DFT results

transition-state theory on r2SCAN+rVV10 gives one He atom in amorphous carbon-doped silicon oxide (SiCOH) with a methyl/Si molar ratio of unity (represented by Si22C22O33H66) (diffusion bottleneck in a single cell, its center 1.64 Å from the closest atom of the guest-free glass, closest contact d(He–H) = 2.29 Å) (remark: not checked against measurements; the glass is a bond-switching model; the top is approximate, as no saddle converged; uncertain by an order of magnitude or more; a real film may be far more permeable) a log_10 of the 25 °C dilute-gas permeability through that cell, expressed in mol s⁻¹ m⁻¹ Pa⁻¹ of -14.5, a log_10 of the 200 °C dilute-gas permeability through that cell, expressed in mol s⁻¹ m⁻¹ Pa⁻¹ of -13.8 and a log_10 of the 400 °C dilute-gas permeability through that cell, expressed in mol s⁻¹ m⁻¹ Pa⁻¹ of -13.5.
transition-state theory on rev-vdW-DF2 on r2SCAN+rVV10 geometries gives one Kr atom in OSG network (SiCOH) of composition Si32C16O48H32 whose bridging units are 25% CH2 (remark: not checked against measurements; the glass is a bond-switching model; may hold only below about 10^5 Pa; uncertain by an order of magnitude or more; a real film may be far more permeable) a common logarithm of the infinite-dilution permeability in mol m⁻¹ s⁻¹ Pa⁻¹ at T = 25 °C (median of 5 supercells) of -32.3.